DFT results

## B2AsP [Cm]
HSE06 results
calculated band gap: 1.72 eV